DFT results

According to DFT (r2SCAN), MgZn5S2Se4 in Cm (-1.5% uniaxial deformation along [001], cell otherwise fixed) has a lowest optical phonon at the zone centre (negative if imaginary) of 49.05 cm⁻¹, a mean electronic relative permittivity of 5.649 and a long-wavelength refractive index (mean over directions) of 2.377. At the PET-OMAD-S (machine-learned potential) level, chalcopyrite-type LiPN2 (remark: without LO-TO splitting) shows a highest zone-center phonon frequency of 1025 cm-1.